Simulation summary

[r²SCAN+rVV10] Al(001)/P4mm-BaTiO3(001)/Al(001) junction in short circuit, 16 cation planes thick, ending in TiO2 below and BaO above, fcc Al strained to fit the film, abrupt single-domain model, polarized away from the top interface, planes counted from the interface that the polarization points away from (remark: not checked against measurements; an electrode reconstructed): layer-resolved density of states at E_F for cation layer 1 = 0.020 per eV per cation, layer-resolved density of states at E_F for cation layer 2 = 0.58 per eV per cation, layer-resolved density of states at E_F for cation layer 3 = 0.0060 per eV per cation, layer-resolved density of states at E_F for cation layer 4 = 0.40 per eV per cation, layer-resolved density of states at E_F for cation layer 5 = 0.0046 per eV per cation, layer-resolved density of states at E_F for cation layer 6 = 0.34 per eV per cation